DFT results

1L WSe2 with an a-Si0.8Al0.2O1.9 overlayer by DFT (r2SCAN) (remark: a learned potential made the glass; this method failed its lab check) → insulator density 2.261 g/cm³, ion-clamped dielectric constant of the insulator 2.173
RhGe in contact with ZnO(10-10) by DFT (r2SCAN) → interfacial energy γ 1.57 J/m2
Al(111) on B2O3(01−11) by r²SCAN+rVV10 with HSE06 band edges → n-type SBH 2.75 eV
β-Ga2O3–β-(Al0.625Ga0.375)2O3 heterointerface (substrate: β-Al0.75Ga1.25O3(010)) by a dielectric-dependent hybrid + spin-orbit coupling (remark: this method failed a lab check: barrier for holes) → VBO (first layer relative to the second layer) 0.067 eV
SiGe(110)/ZnGeP2(110) junction by r²SCAN+rVV10 with HSE06 band edges → VBO (film relative to the substrate) 0.75 eV, CBO (film relative to the substrate) -0.11 eV
Ge2Sb2Te5(0001)/MgPSe3(0001) junction by r²SCAN+rVV10 with HSE06 band edges → VBO (film relative to the substrate) 2.04 eV, CBO (film relative to the substrate) -0.63 eV
GdGaO3(100) contacted by hexagonal NbN(10-10) by r²SCAN+rVV10 with HSE06 band edges (remark: this method failed a lab check: a barrier's change between two metals on one substrate; 4f levels left out) → n-type SBH 2.70 eV, p-type SBH 3.13 eV
crystalline TiW on amorphous HfO2 by DFT (r2SCAN) (remark: a learned potential made the glass; this method failed its lab check) → effective work function 3.726 eV
Pm-3m CuAu3(111) on C2/c Pd5B2(100) by r²SCAN+rVV10 → interfacial work of separation 2.75 J/m2, shortest film–substrate distance 2.58 Å
BaMoO3(100)/Fe2B(101) interface by r²SCAN+rVV10 → interfacial work of separation 2.73 J/m2, shortest film–substrate distance 1.88 Å, CPD -0.86 eV
LaCd(100)/ZnAl2Te4(100) interface by r²SCAN+rVV10 → shortest film–substrate distance 2.95 Å, interface dipole barrier -1.98 eV
crystalline Ta3TiN4 on amorphous HfO2 by r²SCAN with HSE06 band edges (remark: a learned potential made the glass; doubtful) → p-type SBH 2.897 eV